DFT results

Hg5S2Te3 (I-4m2), (100) surface, 6.7 Å film; HSE06 hybrid DFT (remark: doubtful: the cell's symmetry or starting geometry may have kept it from a lower structure); calculated electronic band gap 0.90 eV
Nb3WMo2 (Cm, #8), (0 1 0) facet, 4.8 Å thick layer; r2SCAN meta-GGA; work function 3.71 eV
Hf3TaAl2C2 (P3m1), neutral Hf vacancy (site 1 of 3), 32-atom cell; TASK; average DOS within approximately ±0.4 eV of the Fermi level 0.283 states/eV per atom
Ca3Ti5SbO12 (Cm, #8), pair in the close arrangement; r2SCAN+D3(BJ)-ATM (remark: doubtful: it includes the strain energy of another functional's geometry); pair interaction energy (negative = attractive) -1.163 eV
VS2N3Cl2 (P-1, #2), P_N center (next to 1 S and 1 V), with 16.7% phosphorus; r2SCAN+D3(BJ); net spin magnetic moment per cell 2 μB
Ti5WRu6 (Immm, #71), (0 0 1) facet, 12.9 Å thick layer; GAM; average DOS within approximately ±0.2 eV of the Fermi level 0.651 states/eV per atom
Ni5Cu7 (P3m1, #156), Mn_Cu center (site 6 of 7), with 14.3% manganese; r2SCAN+rVV10; average DOS within approximately ±0.4 eV of the Fermi level 0.795 states/eV per atom; spin polarization P close to the Fermi level -53.61 %; net spin magnetic moment per cell 6.434 μB; largest atomic spin magnetic moment 3.378 μB
1T-platinum disulfide, Re_Pt center, sublattice concentration 1/9; HSE06 hybrid DFT (remark: doubtful: it includes the strain energy of another functional's geometry); substitutional energy 0.85 eV
BaBi5 (Immm, #71), (1 0 0) facet, 5.1 Å thick layer; HSE06 hybrid DFT; calculated electronic band gap 0.00 eV
InGa4As5 (Cm), (010) surface, 8.1 Å film; HSE12s; electron affinity (EA) 3.76 eV
Mg2AgF5 (Cmcm), neutral O interstitial, 48-atom cell; r2SCAN+D4; calculated max. energy gap near EF 1.819 eV; calculated occupied-unoccupied gap 0.675 eV
Ta3WCo8 (P3m1, #156), neutral V_Ta center (next to 12 Co, 3 Ta and 1 W), supercell size: 36 atoms, reference: pure elements; MACE-MPA-0 (machine-learned potential); formation energy E_f 3.25 eV
Sc3Au2Cu (P4/mmm, #123), (1 0 1) facet, 12.6 Å thick layer; HSE12s; work function 3.46 eV
alpha-tin, Cr_Sn center, sublattice concentration 1/32; r2SCAN meta-GGA; a-axis lattice constant 6.549 angstrom; avg. dopant–NN distance (4 neighbors) 2.718 angstrom; relative change in mean atomic volume -0.845 %
MnP-type tungsten phosphide, (0 1 0) facet, 8.1 Å thick layer; PET-OMat-S (machine-learned potential); γ_surf 1.89 J/m²
CoPd3Ni4 (I4/mmm, #139), (1 0 0) facet, 9.2 Å thick layer; HSE06 hybrid DFT (remark: doubtful: the cells may be in different spin or electronic states, so their differences needn't come from the stated change); work function 4.43 eV
Pb4CdS5 (I4, #79), (1 1 0) facet, 12.9 Å thick layer; r2SCAN meta-GGA; valence band maximum below the vacuum level 4.67 eV
Mn2Fe (C2/m), (100) surface, 17.3 Å film; MEAM (force field); γ_surf 1.66 J/m²
SnHfSi2O7 (C2, #5), Ge_Si center, with 16.7% germanium; HSE06 hybrid DFT; a-axis lattice constant 7.047 angstrom; lattice parameter b 8.735 angstrom; c-axis length 4.695 angstrom; avg. dopant–NN distance (4 neighbors) 1.745 angstrom; relative change in mean atomic volume 1.286 %
Co5Ni3 (Cmmm, #65); DFT (PBEsol); mean atomic volume 10.4 Å3/atom
CoPtNiAl3 (P4/mmm), Pd substituting for Ni, 1 in 8; r2SCAN meta-GGA; average DOS within approximately ±0.4 eV of the Fermi level 0.414 states/eV per atom
Sc2CrH6 (Fm-3m, #225), neutral V_H center, calculated in a cell of 36 atoms; r2SCAN meta-GGA; mean radial shift ⟨Δr⟩ of the defect's first neighbours (negative if inward) -0.009 angstrom; largest displacement magnitude among host-lattice atoms 0.058 angstrom
Sb4SeTe5 (P2/m, #10); vdW-DF-C09; calculated electronic band gap 0.00 eV
Cu2Ti3CrS8 (R-3m, #166), Te_S center (next to 1 Cu and 3 Ti), sublattice concentration 1/16; r2SCAN+rVV10 (remark: not the ground state); substitutional energy 1.82 eV